At the LAK on r2SCAN geometries level, an O atom (bonded to 2 In and 1 Ga; 4.00 Å from the defect) at interstitial H (charge -1; as a hydroxyl; nearest metals Ga at 2.4 Å, Ga at 2.4 Å, Zn at 2.5 Å, In at 3.1 Å and In at 3.2 Å) in a-InGaZnO₄ (cooling rate 3 K/ps) (remark: such values missed their lab check; a learned potential made the glass; metals trap two of the electrons, and in HSE06 such forms are almost never as stable as charge +1; includes a lasting rearrangement of the glass) shows a ¹⁷O quadrupole coupling C_Q (eQV_zz/h) of 3.69 MHz.